DFT results

## ordered Mg0.25Zn0.75Se in P-43m, cubic, point defect Cr(Mg), ordered alloy
DFT-HSE06 results
distance from the Cr atom to its nearest neighbour, Se (charge +1): 2.43 Å
displacement of the Cr atom from the lattice site (charge +1): 0.12 Å
distance from the Cr atom to its nearest neighbour, Se (charge 0): 2.51 Å
displacement of the Cr atom from the lattice site (charge 0): 0.01 Å
distance from the Cr atom to its nearest neighbour, Se (charge -1): 2.55 Å
displacement of the Cr atom from the lattice site (charge -1): 0.01 Å

## MgZnSe2 in P-4m2, Cr on Mg's site, an ordered alloy
DFT-HSE06 results
distance from the Cr atom to its nearest neighbour, Se (charge +1): 2.43 Å
displacement of the Cr atom from the lattice site (charge +1): 0.05 Å